{"formula": "a free-standing (111) film of 5 cation layers cut from polar orthorhombic (Pca21) Hf0.5Zr0.5O2", "case": "polar axis c, Hf and Zr in alternate planes, with 1 × (NH2⁻ added on the positive face and H⁺ added on the negative face) per 45 Å² cell", "xc": "r2SCAN+rVV10", "remark": "not checked against measurements; sensitive to the arrangement of H", "vacuum level difference between the polar faces (positive minus negative) [eV]": 0.21, "change in ionization potential relative to the bare film (from the bulk VBM, averaged over both surfaces) [eV]": -0.79}
{"formula": "Pca2_1 HfO2 (011) slab in vacuum (8 cation layers)", "case": "polar axis c, with 1 × (O replaced by 2 F) on each face per 37 Å² cell", "xc": "PBEsol on r2SCAN+rVV10 geometries", "remark": "not checked against measurements; it may have no barrier to the lower form; only metastable", "vacuum level difference between the polar faces (positive minus negative) [eV]": -1.18}
{"formula": "Pca2_1 ZrO2 (101) slab in vacuum (8 cation layers)", "case": "polar axis c, with 1 H2O taken up on each face and 1 × (H⁺ taken off on the positive face and H⁺ added on the negative face) per 37 Å² cell", "xc": "r2SCAN+rVV10", "remark": "not checked against measurements; sensitive to the arrangement of H", "vacuum level difference between the polar faces (positive minus negative) [eV]": -0.43, "change in ionization potential relative to the bare film (from the bulk VBM, averaged over both surfaces) [eV]": -0.34}